When InAl2C (P63/mmc) (under 2 GPa) is calculated with PBEsol+D3(BJ), the DOS near EF (about ±0.2 eV) is 0.134 states/eV per atom.
We ran AM05 on Ag2CuSn2 (C2/m) (on the lattice of Ag2CuAl2) and found that its DOS near EF (about ±0.2 eV) is 0.279 states/eV per atom.
We ran HSE06 hybrid DFT on Y2PdMn3Sn4 (P-4m2) and found that its DOS near EF (about ±0.2 eV) is 0.337 states/eV per atom, its spin polarization near the Fermi level is -37.03 % and its largest on-site spin moment is 4.491 Bohr magnetons.
We ran DFT (PBEsol) on Mn3Fe2Ni2 (Imm2) (remark: doubtful) and found that its DOS near EF (about ±0.2 eV) is 1.126 states/eV per atom, its spin polarization near the Fermi level is 12.20 % and its largest on-site spin moment is 2.037 Bohr magnetons.
We ran DFT (PBEsol) on AlNb3 (Immm) and found that its DOS near EF (about ±0.2 eV) is 0.999 states/eV per atom and its average band velocity magnitude at EF is 3.267 10⁵ m/s.
When Pd2In3 (P-3m1) (-1.2% biaxial strain parallel to (0001)) is calculated with rSCAN, the DOS near EF (about ±0.2 eV) is 0.265 states/eV per atom.
We ran DFT (PBEsol) on SrNiPb3 (I4mm) and found that its DOS near EF (about ±0.2 eV) is 0.403 states/eV per atom.
We ran HSE06 hybrid DFT on tungsten diarsenide (WAs2) (C2/m) (+0.8% biaxial strain parallel to (001)) and found that its DOS near EF (about ±0.2 eV) is 0.285 states/eV per atom.
When Cu3CS4 (I-42m) is calculated with DFT (PBEsol), the DOS near EF (about ±0.2 eV) is 0.615 states/eV per atom.
We ran TM on Mg3YLu2Co2Au (Amm2) and found that its DOS near EF (about ±0.2 eV) is 0.797 states/eV per atom.
We ran DFT-LDA on TaNi2B4 (Immm) (under 3 GPa) and found that its DOS near EF (about ±0.2 eV) is 0.387 states/eV per atom.
When L12 AuCu3 (Pm-3m) is calculated with HSE06 hybrid DFT, the DOS near EF (about ±0.2 eV) is 0.222 states/eV per atom.